amorphous In-Ga-O with In:Ga = 1:1, O atom (bonded to 3 In and 1 Ga; 3.43 Å from the defect) at interstitial H (charge +1; as a hydroxyl; nearest metals In at 2.7 Å, In at 2.7 Å, In at 2.8 Å, Ga at 3.0 Å and Ga at 3.4 Å) | r²SCAN (remark: not checked against measurements; a learned potential made the glass; without the cell's charged background, about 0.2 eV higher per unit of positive charge; with the core hole its sign may differ) | initial-state O 1s binding-energy shift (relative to its element's mean in the defect-free film): 0.40 eV | initial-state O 1s binding-energy shift (relative to the same atom without the defect): 0.11 eV
a-In–Ga–Zn–O with cation ratio In:Ga:Zn = 2:3:1, O atom (bonded to 2 In and 1 Ga; to 2 In, 1 Ga and 1 Zn without the defect; 3.37 Å from the defect) at interstitial H (charge +1; as a hydroxyl; nearest metals Ga at 2.6 Å, Zn at 2.6 Å, In at 2.7 Å, In at 2.7 Å and In at 2.7 Å) | r²SCAN (remark: not checked against measurements; a learned potential made the glass; the structure isn't a minimum in HSE06; includes a lasting rearrangement of the glass; without the cell's charged background, about 0.2 eV higher per unit of positive charge; with the core hole its sign may differ) | initial-state O 1s binding-energy shift (relative to its element's mean in the defect-free film): -0.43 eV | initial-state O 1s binding-energy shift (relative to the same atom without the defect): -0.39 eV
a-In–Ga–Zn–O with cation ratio In:Ga:Zn = 1:1:2, O atom (bonded to 1 In and 2 Ga; to 1 In, 1 Ga and 1 Zn without the defect; 3.06 Å from the defect) at interstitial H (charge -1; as a hydroxyl; nearest metals Zn at 2.4 Å, Zn at 2.4 Å, Zn at 2.5 Å, Zn at 2.8 Å and In at 2.9 Å) | r²SCAN (remark: not checked against measurements; a learned potential made the glass; it may ionize in a larger cell; metals trap two of the electrons, and in HSE06 such forms are almost never as stable as charge +1; includes a lasting rearrangement of the glass; without the cell's charged background, about 0.2 eV higher per unit of positive charge; with the core hole its sign may differ) | initial-state O 1s binding-energy shift (relative to its element's mean in the defect-free film): -0.37 eV | initial-state O 1s binding-energy shift (relative to the same atom without the defect): -0.28 eV
amorphous In-Ga-Zn oxide (In:Ga:Zn = 3:1:1), O atom (bonded to 3 In and 1 Zn; 2.66 Å from the defect) at an O vacancy holding one H (charge +1; as H on metal; the missing O was bonded to 3 In and 1 Zn; nearest metals In at 2.1 Å, In at 2.2 Å, Zn at 2.6 Å, In at 2.7 Å and Zn at 2.9 Å) | r²SCAN (remark: not checked against measurements; a learned potential made the glass; without the cell's charged background, about 0.2 eV higher per unit of positive charge; with the core hole its sign may differ) | initial-state O 1s binding-energy shift (relative to its element's mean in the defect-free film): 0.46 eV | initial-state O 1s binding-energy shift (relative to the same atom without the defect): -0.07 eV
amorphous In-Ga-Zn oxide (In:Ga:Zn = 1:4:1), O atom (bonded to 2 Ga and 1 Zn; 3.47 Å from the defect) at an O vacancy holding one H (charge +1; as H on metal; the missing O was bonded to 1 In, 1 Ga and 1 Zn; nearest metals Ga at 1.9 Å, In at 2.1 Å, Zn at 2.2 Å, Ga at 3.5 Å and Zn at 3.6 Å) | r²SCAN (remark: not checked against measurements; a learned potential made the glass; without the cell's charged background, about 0.2 eV higher per unit of positive charge; with the core hole its sign may differ) | initial-state O 1s binding-energy shift (relative to its element's mean in the defect-free film): 0.50 eV | initial-state O 1s binding-energy shift (relative to the same atom without the defect): 0.03 eV
amorphous In-Ga oxide (In:Ga = 1:5), O atom (neighbours Ga at 1.96 Å (which has 4 O), Ga at 1.97 Å (4 O), In at 2.18 Å (5 O), In at 2.38 Å (6 O); 2.25 Å from the defect) at an O vacancy (charge +2; the missing O was bonded to 1 In and 2 Ga; nearest metals Ga at 2.1 Å, In at 2.3 Å, Ga at 3.1 Å, Ga at 3.5 Å and In at 3.6 Å) | r²SCAN (remark: not checked against measurements; a learned potential made the glass; without the cell's charged background, about 0.2 eV higher per unit of positive charge; with the core hole its sign may differ) | initial-state O 1s binding-energy shift (relative to its element's mean in the defect-free film): 1.49 eV | initial-state O 1s binding-energy shift (relative to the same atom without the defect): 1.59 eV
amorphous In-Zn-O with In:Zn = 2:1, O atom (bonded to 3 In; to 4 In without the defect; 1.76 Å from the defect) at an O vacancy (charge +2; the missing O was bonded to 4 In and 1 Zn; nearest metals Zn at 2.3 Å, In at 2.4 Å, In at 2.4 Å, In at 2.5 Å and In at 2.8 Å) | r²SCAN (remark: not checked against measurements; a learned potential made the glass; includes a lasting rearrangement of the glass; without the cell's charged background, about 0.2 eV higher per unit of positive charge; with the core hole its sign may differ) | initial-state O 1s binding-energy shift (relative to its element's mean in the defect-free film): 0.06 eV | initial-state O 1s binding-energy shift (relative to the same atom without the defect): -0.08 eV
amorphous In-Ga-O with In:Ga = 2:1, O atom (bonded to 2 In and 1 Ga; 2.89 Å from the defect) at an O vacancy (charge 0; the missing O was bonded to 2 In and 1 Ga; nearest metals Ga at 1.6 Å, In at 2.0 Å, In at 2.6 Å, In at 3.1 Å and In at 3.4 Å) | r²SCAN (remark: not checked against measurements; a learned potential made the glass; with the core hole its sign may differ) | initial-state O 1s binding-energy shift (relative to its element's mean in the defect-free film): -0.36 eV | initial-state O 1s binding-energy shift (relative to the same atom without the defect): -0.01 eV
amorphous In-Ga-Zn oxide (In:Ga:Zn = 3:2:1), O atom (bonded to 2 In and 1 Ga; 2.84 Å from the defect) at an O vacancy holding one H (charge -1; as H on metal; the missing O was bonded to 2 In and 2 Ga; nearest metals Ga at 1.6 Å, Ga at 1.7 Å, In at 2.5 Å, In at 2.9 Å and In at 3.5 Å) | r²SCAN (remark: not checked against measurements; a learned potential made the glass; metals trap two of the electrons, and in HSE06 such forms are almost never as stable as charge +1; includes a lasting rearrangement of the glass; without the cell's charged background, about 0.2 eV higher per unit of positive charge; with the core hole its sign may differ) | initial-state O 1s binding-energy shift (relative to its element's mean in the defect-free film): -0.60 eV | initial-state O 1s binding-energy shift (relative to the same atom without the defect): 0.32 eV
amorphous Ga-Zn-O with Ga:Zn = 1:1, O atom (bonded to 1 Ga and 2 Zn; 3.93 Å from the defect) at an O vacancy (charge +2; the missing O was bonded to 4 Zn; nearest metals Zn at 2.3 Å, Zn at 2.5 Å, Zn at 2.7 Å, Zn at 2.7 Å and Ga at 3.3 Å) | r²SCAN (remark: not checked against measurements; a learned potential made the glass; without the cell's charged background, about 0.2 eV higher per unit of positive charge; with the core hole its sign may differ) | initial-state O 1s binding-energy shift (relative to its element's mean in the defect-free film): -0.39 eV | initial-state O 1s binding-energy shift (relative to the same atom without the defect): 0.09 eV
reduced-density amorphous InGaZnO4 (ρ = 5.24 g cm⁻³), O atom (bonded to 1 In, 1 Ga and 1 Zn; 2.75 Å from the defect) at interstitial H (charge +1; as a hydroxyl; nearest metals Zn at 2.4 Å, Zn at 2.4 Å, Zn at 2.7 Å, In at 2.8 Å and Ga at 2.9 Å) | r²SCAN (remark: not checked against measurements; a learned potential made the glass; includes a lasting rearrangement of the glass; without the cell's charged background, about 0.2 eV higher per unit of positive charge; with the core hole its sign may differ) | initial-state O 1s binding-energy shift (relative to its element's mean in the defect-free film): -0.24 eV | initial-state O 1s binding-energy shift (relative to the same atom without the defect): -0.15 eV
a-In–Ga–Zn–O with cation ratio In:Ga:Zn = 10:1:1, O atom (bonded to 2 In and 1 Ga; 2.40 Å from the defect) at an O vacancy holding one H (charge -1; as H on metal; the missing O was bonded to 3 In; nearest metals In at 1.8 Å, In at 2.2 Å, In at 2.2 Å, In at 2.9 Å and In at 3.6 Å) | r²SCAN (remark: not checked against measurements; a learned potential made the glass; it may ionize in a larger cell; metals trap two of the electrons, and in HSE06 such forms are almost never as stable as charge +1; without the cell's charged background, about 0.2 eV higher per unit of positive charge; with the core hole its sign may differ) | initial-state O 1s binding-energy shift (relative to its element's mean in the defect-free film): 0.27 eV | initial-state O 1s binding-energy shift (relative to the same atom without the defect): 0.10 eV
amorphous Ga-Zn oxide (Ga:Zn = 2:1), O atom (bonded to 2 Ga and 2 Zn; 3.68 Å from the defect) at interstitial H (charge -1; as a hydroxyl; nearest metals Ga at 2.3 Å, Zn at 2.4 Å, Ga at 2.5 Å, Ga at 2.5 Å and Zn at 2.7 Å) | r²SCAN (remark: not checked against measurements; a learned potential made the glass; metals trap two of the electrons; includes a lasting rearrangement of the glass; without the cell's charged background, about 0.2 eV higher per unit of positive charge; with the core hole its sign may differ) | initial-state O 1s binding-energy shift (relative to its element's mean in the defect-free film): 0.84 eV | initial-state O 1s binding-energy shift (relative to the same atom without the defect): -0.17 eV
amorphous Ga-Zn-O with Ga:Zn = 1:5, O atom (bonded to 1 Ga and 3 Zn; 2.98 Å from the defect) at an O vacancy (charge 0; the missing O was bonded to 4 Zn; nearest metals Zn at 1.6 Å, Zn at 1.7 Å, Zn at 1.9 Å, Zn at 2.4 Å and Zn at 3.1 Å) | r²SCAN (remark: not checked against measurements; a learned potential made the glass; with the core hole its sign may differ) | initial-state O 1s binding-energy shift (relative to its element's mean in the defect-free film): -0.35 eV | initial-state O 1s binding-energy shift (relative to the same atom without the defect): 0.03 eV
amorphous Ga-Zn oxide (Ga:Zn = 5:1), O atom (bonded to 3 Ga; 2.69 Å from the defect) at an O vacancy (charge +2; the missing O was bonded to 3 Ga; nearest metals Ga at 2.0 Å, Ga at 2.1 Å, Ga at 2.7 Å, Ga at 2.9 Å and Ga at 3.3 Å) | r²SCAN (remark: not checked against measurements; a learned potential made the glass; includes a lasting rearrangement of the glass; without the cell's charged background, about 0.2 eV higher per unit of positive charge; with the core hole its sign may differ) | initial-state O 1s binding-energy shift (relative to its element's mean in the defect-free film): 0.99 eV | initial-state O 1s binding-energy shift (relative to the same atom without the defect): 0.19 eV
amorphous In-Ga-O with In:Ga = 1:2, O atom (neighbours Ga at 1.84 Å (which has 4 O), In at 2.10 Å (6 O), In at 2.16 Å (5 O); 2.51 Å from the defect) at interstitial H (charge -1; as H on metal; nearest metals In at 1.8 Å, In at 1.9 Å, Ga at 2.6 Å, Ga at 3.0 Å and Ga at 3.1 Å) | r²SCAN (remark: not checked against measurements; a learned potential made the glass; usually not the lowest form at this charge; includes a lasting rearrangement of the glass; without the cell's charged background, about 0.2 eV higher per unit of positive charge; with the core hole its sign may differ) | initial-state O 1s binding-energy shift (relative to its element's mean in the defect-free film): -0.27 eV | initial-state O 1s binding-energy shift (relative to the same atom without the defect): -1.01 eV